Computed values

Ba2 O6 Sn1 Ti1 [Fm-3m]; LAK (remark: doubtful); CBM effective mass 0.83 m₀
Ba1 Bi1 Na1 O6 Zr1 [F-43m], ε_biax = -0.5% in the (001) plane; vdW-DF-C09 (remark: doubtful); CBM effective mass 0.34 m₀
CaSrTi2O6 [P4/mmm], at 6 GPa; GGA-PBE; CBM effective mass 0.55 m₀
B3 Ga1 N2 P2 [P3m1]; TPSS; CBM effective mass 0.33 m₀